Calculated properties

LuMgNO in P4/mmm by DFT (LDA) → effective mass of electrons 0.17 m_e